Simulation summary

According to ωB97M-V//r²SCAN+rVV10, the reaction N-H* + HfCp(NMe2)3 → N-Hf(C5H5)(NMe2)2* + HNMe2 (HfCp(NMe2)3 = (cyclopentadienyl)tris(dimethylamido)hafnium) at a full inhibitor layer of benzotriazole (bound by benzotriazole + NH2* → C6H4N3* + NH3; 3.4 per nm²) on NH2/NH-terminated amorphous Si3N4 (4.3 NH2/nm², 4.3 NH/nm²) (1.16 nm² cell) (remark: not checked against measurements; from a constrained structure, not a true saddle; its edge-sharing tetrahedra may be unusually reactive; one patch of a glass that a learned potential made; the slab has a lower form) has an apparent barrier (transition state vs. separated reactants) of 4.46 eV, a surface reaction barrier starting from the adsorbed state of 5.32 eV and a transition-state destabilization by the inhibitor (positive if raised), inhibited minus uninhibited surface at their respective best sites of 5.00 eV.
At the r²SCAN+rVV10 level, the reaction Ru(tmm)(CO)3 → C7H5O3Ru* + H* (by C-H scission; Ru(tmm)(CO)3 = tricarbonyl(trimethylenemethane)ruthenium) at a full inhibitor layer of acetylacetone (enol) (bound by Hacac → C5H7O2* + ½ H2; 2.7 per nm²) on bare cobalt(0001) (1.47 nm² cell) (remark: not checked against measurements; an unconfirmed saddle; the inhibitors move aside, over an unknown barrier; the top may be a constrained point on the way into the layer) shows an apparent barrier (transition state vs. separated reactants) of 1.58 eV, a surface reaction barrier starting from the adsorbed state of 2.12 eV and a transition-state destabilization by the inhibitor (positive if raised), inhibited minus uninhibited surface at their respective best sites of 3.97 eV.
According to ωB97M-V//r²SCAN+rVV10, the reaction [C8H17S]* + Mo(CO)6 → [C8H17S]Mo(CO)5* + CO at a full inhibitor layer of 1-octanethiol (bound by OctSH + OH* → C8H17S* + H2O; 4.5 per nm²) on a-Al2O3 with an OH site density of 7.2 sites/nm² (1.11 nm² cell) (remark: not checked against measurements; a higher saddle may lie on the way; an unconfirmed saddle; one patch of a glass that a learned potential made; the slab has a lower form) has an apparent barrier (transition state vs. separated reactants) of 1.97 eV and a surface reaction barrier starting from the adsorbed state of 2.49 eV.
At the optB88-vdW//r²SCAN+rVV10 level, the reaction O-[C6H12BO2]* + MoO2Cl2 → O-MoOCl2(O[C6H12BO2])* at a full inhibitor layer of pinacolborane (bound by HBpin + H* → BC6H12O2* + H2; 2.8 per nm²) on amorphous SiO2 with 4.1 OH per nm² (1.45 nm² cell) (remark: not checked against measurements; an unconfirmed saddle; one patch of a glass that a learned potential made; the reference layer relaxed to a lower form; the slab has a lower form) shows an apparent barrier (transition state vs. separated reactants) of 0.46 eV and a surface reaction barrier starting from the adsorbed state of 1.06 eV.